Calculated properties

At the DFT (r2SCAN) level, Nb2VN5 (Cmcm) shows a cell volume per atom of 12.1 Å3/atom. According to at 0 K, r2SCAN, BaZr$_{2}$SnO$_{6}$ (No. 160) has a maximum r$_{ij}$^S of 7.64 pm/V, a clamped (n³r)_max of 76.8 pm/V and a maximum clamped n³r/ε (ε along the applied field) of 3.51 pm/V. At the anisotropic Eliashberg theory in r2SCAN level, Hf$_{3}$NbTc$_{2}$Ge$_{3}$ (No. 38) shows a Tc within anisotropic Migdal-Eliashberg theory at the r2SCAN level of 4.9 K. At the DFT (r2SCAN) level, zinc metasilicate ilmenite shows an average electron effective mass of 0.37 m0.